DFT results

Q: What does r²SCAN+rVV10 give for one HCl molecule in low-density amorphous SiO2 network (at the top of the barrier for crossing a ring of 9 Si and 9 O at one periodic cell's bottleneck, centred 2.72 Å from the nearest atom of the undisturbed structure, closest gas–glass contact H–O 2.71 Å) (remark: the glass is a bond-switching model; the top is approximate, as no saddle converged)?
A: The net molecular charge (Bader) is 0.02 e, the length of the intramolecular bond (r_intra) is 1.280 Å, the greatest distance moved by any atom of the glass is 0.24 Å and the deformation energy of the glass is 0.07 eV.

Q: What does r²SCAN+rVV10 give for one H2 molecule in a-SiO2 with OH:Si = 1:6 (Si36O75H6 cell) (at the top of the barrier for crossing a ring of 12 Si and 12 O at one periodic cell's bottleneck, centred 2.43 Å from the nearest atom of the undisturbed structure, closest gas–glass contact H–O 2.40 Å) (remark: the glass is a bond-switching model)?
A: The net molecular charge (Bader) is 0.01 e, the length of the intramolecular bond (r_intra) is 0.743 Å, the greatest distance moved by any atom of the glass is 0.14 Å and the deformation energy of the glass is 0.04 eV.